Calculated properties

GGA-PBE run on trigonal VTaN2 (space group P3m1) finished: lattice constant a = 3.094 Å, lattice constant c = 5.765 Å, density = 9.027 g/cm³, mean distance to the nearest neighbour = 1.910 Å, shortest distance from Ta to its first shell of neighbours = 2.009 Å, longest distance from Ta to its first shell of neighbours = 2.127 Å
r²SCAN run on tetragonal FeMnSe2 (space group P-4m2) finished: net moment = 1.00 μB per atom
HSE06 run on trigonal SnSrCO (space group P3m1) finished: theoretical smallest direct gap = 1.372 eV
PBE+D3(BJ) run on trigonal Sn2TaS5Se (space group P3m1) finished: density of states within about 0.2 eV of the Fermi level = 0.242 states/eV per atom